Simulation summary

Calculations on AlF6Pd in P-1 with r2SCAN yield a 11 component of the elastic stiffness tensor in Voigt notation of 96.6 GPa, a 12 component of the elastic stiffness tensor in Voigt notation of -3.0 GPa, a 13 component of the elastic stiffness tensor in Voigt notation of 40.5 GPa, a 22 component of the elastic stiffness tensor in Voigt notation of 89.2 GPa, a 23 component of the elastic stiffness tensor in Voigt notation of 43.1 GPa and a 33 component of the elastic stiffness tensor in Voigt notation of 122 GPa.